GGA-PBEsol run on Li2MgCd [Fm-3m] finished: phonon-limited resistivity along the most conductive direction at 300 K = 8.23 micro-ohm cm, maximum-to-minimum directional resistivity ratio = 1.00, phonon-limited electrical resistivity at 77 K from the Ziman formula = 1.34 micro-ohm cm, phonon-limited TCR at 300 K = 0.37 % per K, Drude relaxation time at 300 K = 11.4 fs, PBEsol plasma energy = 7.22 eV
r²SCAN+U, at 0 K, by one route run on Bi2NiTiO6 [R3] finished: spontaneous electric polarisation (Ps) = 100.1 μC/cm2